Li2TlCrF6 (space group C2/c)
functional: r2SCAN+U
electron effective mass: 3.60 electron masses

Cs2AgPuCl6 (space group Fm-3m)
functional: r2SCAN+rVV10
electron effective mass: 7.30 electron masses

zinc pyrovanadate (Zn2V2O7) (space group P-1)
functional: r²SCAN
electron effective mass: 6.60 electron masses

Sr7Pd4O15 (space group Pc)
functional: r²SCAN
electron effective mass: 6.20 electron masses

Rb3CdPu2O9 (space group Cm)
functional: r²SCAN
electron effective mass: 11.00 electron masses

pyrochlore dysprosium stannate
functional: r²SCAN
electron effective mass: 0.36 electron masses

K2AsS3 (space group C2/m)
functional: r2SCAN+rVV10
electron effective mass: 1.20 electron masses

Sr2SeO5 (space group I4mm)
functional: r²SCAN
electron effective mass: 0.63 electron masses